| Formula | Case | Functional | Remark | Result |
|---|---|---|---|---|
| m-Hf0.5Zr0.5O2 (001) slab in vacuum (P21/c, 6 cation layers) | layer-ordered Hf/Zr, (2×1) surface cell, no adsorbates, 2 Dy on Hf sites with 1 O vacancy per 53 Å² cell, dopants one cation layer below the surface on the face with the lower pre-doping vacuum level | LDA on r²SCAN+rVV10 geometries | not checked against measurements | solution energy (taking up bixbyite Dy2O3 and giving off monoclinic HfO2) 0.361 eV per Dy; change on doping in the vacuum-level step (face with the higher vacuum level before doping minus face with the lower vacuum level before doping) -0.58 eV |
| free-standing (101)-oriented anatase TiO2 film (I41/amd, 6 cation layers thick) | (2×1) surface supercell, unpassivated, 2 Dy_Ti + 1 V_O per 39 Å², dopants in the top cation layer | PBEsol on r²SCAN+rVV10 geometries | not checked against measurements | solution energy (taking up bixbyite Dy2O3 and giving off rutile TiO2) 0.744 eV per Dy; change on doping in the vacuum-level step (face near the dopants minus far face) -1.19 eV |